formula; space group; case; method; remark; result
orthorhombic Hf₃WO₈; Immm; -; r2SCAN+D3(BJ)-ATM; -; N(E) within ~0.4 eV of EF 0.506 states/eV per atom
orthorhombic TaIr₂Cu; Immm; -; DFT-PBEsol; -; N(E) within ~0.4 eV of EF 0.569 states/eV per atom
monoclinic Au₂Ag₈InSb; C2/m; -; TM; doubtful; N(E) within ~0.4 eV of EF 0.247 states/eV per atom
PdNb2S4Te2; C2/m; -; rVV10; -; "N(E) within ~0.4 eV of EF 0.274 states/eV per atom; Hill shear modulus 16.43 GPa; isotropic Young's modulus in the Voigt–Reuss–Hill (VRH) scheme 43.08 GPa; max. Γ phonon freq. (computed cell) 347.2 cm^-1; Poisson's ratio νH in the Hill approximation 0.311"
MoSe2; Pa-3; -; DFT (r2SCAN); -; "N(E) within ~0.4 eV of EF 0.128 states/eV per atom; degree of spin polarisation around EF -60.12 %; max. Γ phonon freq. (computed cell) 212.1 cm^-1; maximum atom-resolved spin moment 2.055 μ_B"
tetragonal Ba₂CaScSb₂; P-4m2; -; hybrid DFT (HSE06); doubtful: the average over energy may be far from the value at the Fermi level itself, and can even change the other way; N(E) within ~0.4 eV of EF 0.905 states/eV per atom
Cd3Al3Sb3SO2; Cm; -; r2SCAN-L; -; N(E) within ~0.4 eV of EF 0.123 states/eV per atom
BaSr3Ni4Si4; I4mm; +2.25% biaxial strain in the (100) plane; r2SCAN+SOC; -; "N(E) within ~0.4 eV of EF 0.662 states/eV per atom; average in-plane normal stress (+ tensile, − compressive) 1.279 GPa"
monoclinic Zr₂HfNbSe₈; C2/m; under biaxial strain of -1% in the (100) plane; optB86b-vdW; -; N(E) within ~0.4 eV of EF 0.352 states/eV per atom
orthorhombic Na₂Li; Cmcm; -; DFT (r2SCAN); -; "N(E) within ~0.4 eV of EF 0.445 states/eV per atom; mixing enthalpy (reference states: Na and Li, both in space group P63/mmc) 37.80 meV atom⁻¹"
tetragonal PtZn₂Au; P4/mmm; -; r2SCAN+rVV10+SOC; -; N(E) within ~0.4 eV of EF 0.281 states/eV per atom
monoclinic Y₂Cu₂Sn; P2/m; -; GAM; doubtful: it relaxed to a cell whose proportions differ from the given one's by over 8%; N(E) within ~0.4 eV of EF 0.738 states/eV per atom
monoclinic Ta₅Cu; P2/m; -; hybrid DFT (HSE06); -; N(E) within ~0.4 eV of EF 0.561 states/eV per atom
monoclinic SbSe₅; P2/m; -; DFT (r2SCAN); -; "N(E) within ~0.4 eV of EF 0.316 states/eV per atom; max. Γ phonon freq. (computed cell) 233.7 cm^-1"
cubic Ba₃InN; Pm-3m; -; TM; -; N(E) within ~0.4 eV of EF 1.266 states/eV per atom
monoclinic AlB₃Sb₃As; Cm; -; DFT-PBEsol; -; "N(E) within ~0.4 eV of EF 0.088 states/eV per atom; E_mix (ref. AlB₃As₄ and AlB₃Sb₄, both Cm) 12.88 meV atom⁻¹"